formula; space group; case; method; remark; result
amorphous CaMgSi2O6; -; one Ar atom, at one cell's lowest site, centred 2.65 Å from the nearest atom of the undisturbed glass, closest contact Ar to Ca 2.78 Å; r2SCAN on r2SCAN+rVV10 geometries; "not checked against measurements; a learned potential made the glass"; incorporation energy relative to the isolated gas species (negative if bound) 0.93 eV
Ta₂N; P3̄1m; iridium at the nitrogen position (Ir_{N}), the lowest of the inequivalent sites; optB86b-vdW on r2SCAN geometries; not checked against measurements; heat of solution of iridium (references: bulk Ir, N₂) 7.24 eV
Pt; Fm3̄m; Ar trapped at a vacancy, Ar next to 12 Pt, including the vacancy's formation, Ar taken from Ar gas; RPBE on rescaled r2SCAN geometries; "not checked against measurements; run without spin, though r2SCAN would give the crystal moments"; "heat of solution without zero-point correction 5.96 eV; ZPE-corrected solution energy (ZPE from r2SCAN) 6.00 eV"
AlTiN₂; I4₁/amd; interstitial iron atom (Feᵢ), an ordered alloy; PBEsol on r2SCAN geometries; not checked against measurements; dissolution energy of Fe, referenced to bulk Fe 6.59 eV
Ta4N5; I4/m; Sn on Ta's site, rich limits set by the pure elements or spontaneous vacancies, ignoring other compounds; DFT-r2SCAN; not checked against measurements; "solution energy of Sn under Ta-rich conditions, relative to bulk Sn 5.08 eV; solution energy of Sn under N-rich conditions, relative to bulk Sn 3.12 eV"
VSi₂; P6₂22; B trapped at a vacancy of Si, B next to 5 Si and 5 V, including the vacancy's formation, B taken from B2H6 with release of H2, removed Si referred to the pure element; r2SCAN+rVV10 on rescaled r2SCAN geometries; not checked against measurements; "heat of solution without zero-point correction 1.36 eV; ZPE-corrected solution energy (ZPE from r2SCAN) 0.97 eV"
TiB₂; P6/mmm; C trapped at a vacancy of B, C next to 3 B, including the vacancy's formation, C taken from diamond, removed B referred to the pure element; DFT-r2SCAN; not checked against measurements; heat of solution without zero-point correction 1.50 eV
Ta₄N₃; I4/mmm; F trapped at a vacancy of N, the lowest of the inequivalent N sites, F next to 5 Ta and 4 N, including the vacancy's formation, F taken from HF with release of H2, removed N referred to the pure element; PBEsol on rescaled r2SCAN geometries; not checked against measurements; "heat of solution without zero-point correction 4.03 eV; ZPE-corrected solution energy (ZPE from r2SCAN) 3.98 eV"
single interstitial Cs atom in a-Si₂N₂O; -; charge +1, Fermi level at mid-gap, mean over cells' lowest sites; DD-PBE0 on r2SCAN geometries; "not checked against measurements; a learned potential made the glass; the guest binds to a flaw of the glass in some cells; the glass settled further in some cells"; solution energy with a gas-phase Cs atom as reference -1.48 eV
Mo₂C; Pbcn; titanium at the molybdenum position (Ti_{Mo}); optB86b-vdW on r2SCAN geometries; not checked against measurements; defect formation energy of dissolved Ti, chemical potentials fixed by bulk Ti and bulk Mo -1.37 eV
ZrC; Fm3̄m; rhodium at the zirconium position (Rh_{Zr}); optB86b-vdW on r2SCAN geometries; not checked against measurements; defect formation energy of dissolved Rh, chemical potentials fixed by bulk Rh and bulk Zr 4.47 eV
Ti₂N; P4₂/mnm; zirconium at the titanium position (Zr_{Ti}); RPBE on r2SCAN geometries; not checked against measurements; defect formation energy of dissolved Zr, chemical potentials fixed by bulk Zr and bulk Ti 0.50 eV
Mo₃Si; Pm3̄n; gold at the silicon position (Au_{Si}), rich limits set by the pure elements or spontaneous vacancies, ignoring other compounds; DFT-r2SCAN; not checked against measurements; "solution energy of Au under Mo-rich conditions, relative to bulk Au 0.66 eV; solution energy of Au under Si-rich conditions, relative to bulk Au 1.99 eV"
NbSi₂; P6₂22; calcium at the niobium position (Ca_{Nb}); RPBE on r2SCAN geometries; not checked against measurements; defect formation energy of dissolved Ca, chemical potentials fixed by bulk Ca and bulk Nb 3.14 eV
Al₃Ni₂; P3̄m1; scandium at the aluminum position (Sc_{Al}), the lowest of the inequivalent sites; DFT-r2SCAN; not checked against measurements; defect formation energy of dissolved Sc, chemical potentials fixed by bulk Sc and bulk Al 0.76 eV
ZrN; Fm3̄m; interstitial cadmium atom (Cdᵢ); PBEsol on r2SCAN geometries; "not checked against measurements; it pushes an atom of N off its site"; dissolution energy of Cd, referenced to bulk Cd 11.55 eV